First-principles data

β-trisilicon tetranitride, vanadium on the Si site, charge -2, spin 3/2, about Cs symmetry, nucleus: V with 4 N at 1.98 to 2.00 Å, part of the defect and with the most spin by DD-PBE0 on HSE06 geometries (remark: not checked against measurements) => C_Q(⁵¹V) 8.47 MHz
4H-carborundum [P6_3mc, hexagonal], vanadium on the Si site complexed with S on the C site, 4H polytype, charge 0, spin 3/2, on the quasi-cubic site of C and the quasi-cubic site of Si, about Cs symmetry, nucleus: V with 4 C at 2.02 to 2.49 Å and 1 S at 2.30 Å, part of the defect and with the most spin by DFT-HSE06 (remark: not checked against measurements; the sign means little, as η is near 1) => C_Q(⁵¹V) 7.77 MHz, quadrupole asymmetry parameter 0.99
α-aluminum(III) oxide, vanadium on the Al site, charge +1, spin 1/2, about C1 symmetry, nucleus: V with 6 O at 1.80 to 2.00 Å, part of the defect and with the most spin by DD-PBE0 on HSE06 geometries (remark: not checked against measurements) => C_Q(⁵¹V) -9.33 MHz
diamond-cubic Ge [Fd-3m], interstitial vanadium (V, which isn't a vacancy), at the measured lattice, charge +1, spin 2, about Td symmetry, nucleus: V with 10 Ge at 2.57 to 2.87 Å, part of the defect and with the most spin by PBEsol on HSE06 geometries (remark: not checked against measurements; not a gapped ground state in this method) => C_Q(⁵¹V) 0.00 MHz
magnesium monoxide [Fm-3m, cubic], vanadium on the Mg site, charge +2, spin 1/2, about D4h symmetry, nucleus: V with 6 O at 1.90 to 1.99 Å, part of the defect and with the most spin by r2SCAN on HSE06 geometries (remark: not checked against measurements) => C_Q(⁵¹V) -5.55 MHz